chalcopyrite ZnSnP2 (I-42d), temperature: 300, mass of: Sn, mass: 72.6
functional: Boltzmann equation in r²SCAN, with Sn's mass set to 72.6
mean lattice thermal conductivity at 300 K by the Boltzmann equation in r2SCAN, with one element's mass changed: 37.51 W/(m K)
lattice thermal conductivity in its best direction at 300 K by the Boltzmann equation in r2SCAN, with one element's mass changed: 37.61 W/(m K)
lattice thermal conductivity in its worst direction at 300 K by the Boltzmann equation in r2SCAN, with one element's mass changed: 37.32 W/(m K)
ratio of the best direction's lattice thermal conductivity to the worst's at 300 K by the Boltzmann equation in r2SCAN, with one element's mass changed: 1.01
mean lattice thermal conductivity with one isotope of each element at 300 K by the Boltzmann equation in r2SCAN, with one element's mass changed: 40.53 W/(m K)
mean width of the phonons, as a share of their frequency, at 300 K by the Boltzmann equation in r2SCAN, with one element's mass changed: 0.71 %

inverse spinel magnesium gallium oxide (Imma, no. 74)
functional: r²SCAN+rVV10
formation energy: -2.44 eV per atom

orthorhombic indium aluminum nitride InAlN₂ (Pna2₁, no. 33)
functional: HSE06
lattice thermal conductivity along a at 300 K by the Boltzmann equation in HSE06: 52.62 W/(m K)
lattice thermal conductivity along b at 300 K by the Boltzmann equation in HSE06: 56.39 W/(m K)
lattice thermal conductivity along c at 300 K by the Boltzmann equation in HSE06: 55.63 W/(m K)
free path beyond which half of the heat is carried at 300 K by the Boltzmann equation in HSE06: 596.0 nm
mean lattice thermal conductivity with one isotope of each element at 300 K by the Boltzmann equation in HSE06: 55.15 W/(m K)
share of the heat-carrying phonons' scattering that is by four-phonon collisions at 300 K by the Boltzmann equation in HSE06: 2.8 %

TcIn (I4/mmm)
functional: r²SCAN+rVV10
net magnetic moment: 0.00 μB per atom

SrAuO2 (C2/m)
functional: full matrix elements in PBEsol, on HSE06's bands
electron mobility from full matrix elements: 34 cm²/(V s)

monoclinic yttrium platinum germanide Y₃Pt₄Ge₆ (P2₁/m, no. 11), (102)-oriented surface
functional: r2SCAN
surface energy: 1.20 J/m²

AlGeTe3 (R-3)
functional: r²SCAN+rVV10
static dielectric constant: 14.4

cubic Ga₄Sb₃As (P-43m, no. 215)
functional: r²SCAN+rVV10
net magnetic moment: 0.00 μB per atom

rhombohedral cesium platinum telluride CsPt₂Te₃ (R-3m, no. 166)
functional: r²SCAN with spin-orbit coupling
inversion energy by r2SCAN (negative if inverted): 0.59 eV

tetragonal zirconium copper antimonide Zr₂CuSb₃ (P-4m2, no. 115), wavelength: 830, thickness: 10
functional: r²SCAN+rVV10, for the best-conducting or the mean polarisation
remark: above a zero of ε1 at 1.25 eV that is too damped to count
energy of the lowest plasmon for the best-conducting or the mean polarisation: 16.94 eV

hexagonal hafnium iron germanide HfFeGe (P-62m, no. 189), (11-21)-oriented surface
functional: r2SCAN
surface energy: 1.85 J/m²

V3S (P42/nbc)
functional: Meep, on r²SCAN
contrast of the mask's dense lines: 93.7 %
mask's difference in best focus between two pitches: 12.3 nm

monoclinic sodium nickel oxide Na₂Ni₃O₅ (C2/m, no. 12)
functional: r²SCAN+U
remark: the magnetic order is undecided
largest atomic moment: 1.43 μB

trigonal yttrium scandium nitride Y₂ScN₃ (P-3m1, no. 164)
functional: Boltzmann equation in r²SCAN
share of the lattice thermal conductivity that is tunnelling between modes at 300 K by the Boltzmann equation in r2SCAN: 4.04 %
ratio of the best direction's lattice thermal conductivity to the worst's at 300 K by the Boltzmann equation in r2SCAN: 1.08
lattice thermal conductivity in its worst direction at 300 K by the Boltzmann equation in r2SCAN: 11.21 W/(m K)
mean width of the phonons, as a share of their frequency, at 300 K by the Boltzmann equation in r2SCAN: 2.14 %
mean lattice thermal conductivity at 300 K by the Boltzmann equation in r2SCAN: 11.80 W/(m K)

Cu2In2SiS6 (C2)
functional: r2SCAN
shear modulus: 26 GPa
Young's modulus: 68 GPa

orthorhombic dysprosium iridium germanide DyIrGe (Pnma, no. 62)
functional: r²SCAN with the coupling to phonons
Sommerfeld coefficient γ in r2SCAN: 3.00 mJ/(mol K²)

monoclinic Zn₂Si₂As₃P (C2, no. 5)
functional: r²SCAN+rVV10
shear modulus: 51 GPa
Young's modulus: 128 GPa

trigonal intermetallic RhPd₂Be₃ (P-3m1, no. 164), (0001)-oriented surface
functional: r2SCAN
surface energy: 2.44 J/m²

orthorhombic intermetallic Sc₃PdGa₃ (Cmcm, no. 63)
functional: r2SCAN
volume: 18.8 Å³ per atom

tetragonal praseodymium manganese germanide PrMn₂Ge₂ (I4/mmm, no. 139)
functional: r2SCAN
shear modulus: 56 GPa
Young's modulus: 136 GPa

CuZnGaSe3 (Cm)
functional: r²SCAN+rVV10
bulk modulus: 71 GPa

Nb2PdSe6 (C2/m)
functional: G₀W₀@r²SCAN
lifetime of electrons at 2 eV by G0W0: 5.9 fs
inelastic mean free path of electrons at 2 eV by G0W0: 1.3 nm
inelastic mean free path of electrons at 5 eV by G0W0: 0.5 nm
lifetime of holes at 2 eV by G0W0: 7.5 fs
inelastic mean free path of holes at 2 eV by G0W0: 1.6 nm

Au8GeS6 (Pna21)
functional: HSE06, on the structure from r²SCAN, of the electrons alone, at long wavelengths
refractive index in HSE06: 2.814
birefringence in HSE06: 0.191

monoclinic tantalum diantimonide (C2/m, no. 12), (10-1)-oriented surface
functional: r2SCAN
surface energy: 0.89 J/m²